Simulation summary

Task: estimate the r2SCAN+rVV10 result for Mn2RhS6 (C2/m).
Answer: energy per unit area required to peel a layer from the bulk 21.1 meV/Å², E_exf 69 meV per atom, exfoliation energy relative to a lower-energy bulk stacking 24.6 meV/Å², monolayer density of states at the Fermi level 0.36 per eV per atom and monolayer work function 6.22 eV

Task: estimate the r2SCAN+rVV10 result for LuOAt (P4/nmm).
Answer: energy per unit area required to peel a layer from the bulk 17.9 meV/Å², E_exf 45 meV per atom and IE (monolayer) 5.60 eV

Q: What does r2SCAN+rVV10 give for NaTlBeF4 (P2_1/m)?
A: The energy per unit area required to peel a layer from the bulk is 21.0 meV/Å², the E_exf is 40 meV per atom and the IE (monolayer) is 6.95 eV.

Q: What does r2SCAN+rVV10 give for MnC10O2N8H8 (P-1)?
A: The energy per unit area required to peel a layer from the bulk is 12.4 meV/Å², the E_exf is 21 meV per atom, the IE (monolayer) is 5.12 eV and the monolayer electron affinity is 3.57 eV.